Calculated properties

Formula & Space group & Case & Method & Result & measured \\
\hline
LiSr$_2$Mg$_2$N$_3$ & P6$_3$/mmc & - & r2SCAN+rVV10 & density 3.98 g/cm^3; decomposition energy (negative if stable) 35 meV/atom; energy of cohesion 3.73 eV atom⁻¹ & - \\
Cs$_2$SrCaBr$_6$ & C2/m & - & r2SCAN+rVV10 & density 3.98 g/cm^3; decomposition energy (negative if stable) 14 meV/atom; energy of cohesion 3.73 eV atom⁻¹ & - \\
Mn$_3$As$_2$ & Ibam & - & DFT (r2SCAN) & heat of formation -0.43 eV atom⁻¹ & - \\
K$_2$P$_3$ & Fmmm & - & DD-r2SCANH & E$_g$^dir − E$_g$ (DD-r2SCANH) 0.00 eV & - \\
VW$_4$S$_8$Cl$_2$ & P$\bar{3}$m1 & - & r2SCAN+rVV10 & magnetic moment 0.00 μB/atom & - \\
Cs4CuO4 & C2/m & - & DFT (PBE) & largest atomic magnetic moment 0.22 μB; magnetization 0.05 T; magnetic energy difference ΔE = E$_{other}$ − E$_{FM}$ (lowest-energy other order) 0.0 meV per magnetic atom & - \\
Mg(SO3F)2·2H2O & P-1 & - & HSE06+D3 & heat of formation -1.64 eV atom⁻¹ & - \\
CdI$_3$Br & Fddd & - & DFT (PBE) & volume 143.4 Å³ per atom & - \\
Ce2Sn9As9 & R-3m & - & DFT (PBE) & magnetic moment 0.00 μB/atom & - \\
Ta$_3$C$_2$N & R3m & - & DFT (r2SCAN) & density 14.69 g/cm^3; energy of cohesion 8.13 eV atom⁻¹; DOS at the Fermi level 0.256 per eV per atom & - \\
Rb$_6$K$_3$Rh$_2$O$_9$ & P$\bar{1}$ & - & DFT (r2SCAN) & magnetic moment 0.00 μB/atom & - \\
Cu2MnAl-type Ti$_2$MnAl & - & - & DFT (r2SCAN) & volume 14.6 Å³ per atom & - \\
MnScO4 & I41/amd & - & r2SCAN+U & volume 11.5 Å³ per atom & - \\
Cd2Ti4N3 & P-3m1 & - & DFT (r2SCAN) & density 6.64 g/cm^3; energy of cohesion 5.28 eV atom⁻¹; DOS at the Fermi level 0.551 per eV per atom & - \\
NaScI$_4$ & Cmcm & - & r2SCAN+rVV10 & magnetic moment 0.00 μB/atom & - \\
GeSeS & Pm & - & DFT (r2SCAN) & r2SCAN electronic dielectric constant 6.07 & - \\
TlCuHfSe$_3$ & Cmcm & - & r2SCAN+rVV10 & bulk modulus B 46 GPa & - \\
K$_2$NaCrCl$_6$ & Fm$\bar{3}$m & - & r2SCAN+U+rVV10 & volume 24.8 Å³ per atom & - \\
MnFeCoGe & F-43m & - & DFT (r2SCAN) & volume 11.4 Å³ per atom & - \\
Sr$_2$FeO$_4$ & P4/nmm & - & r2SCAN+U+rVV10 & volume 14.2 Å³ per atom & - \\
Li3Ga2I6 & P-31m & - & r2SCAN+rVV10 & calculated E$_g$ (direct) 2.20 eV & - \\
FeNi$_3$N & Pm$\bar{3}$m & - & DFT (r2SCAN) & largest atomic magnetic moment 3.36 μB; magnetization 0.97 T; magnitude of the spin polarization at the Fermi level 68 %; magnetic energy difference ΔE = E$_{other}$ − E$_{FM}$ (lowest-energy other order) 6 meV per magnetic atom & (Fe0.25Ni0.75)4N (alloy, γ' perovskite-type, Pm-3m): saturation moment per atom 0.678 μB (powder, 80 K, vibrating sample magnetometer) \\
beta-sodium ferrite & - & transition: Néel & r2SCAN fit to orders, Monte Carlo & antiferromagnetic ordering temperature T_N by total-energy mapping 1031 K & Néel temperature 723 K (β, weak ferromagnetism sets in at same temperature) \\
vanadyl hydroxide & C2/c & - & DFT (r2SCAN) & magnetic moment 0.00 μB/atom & - \\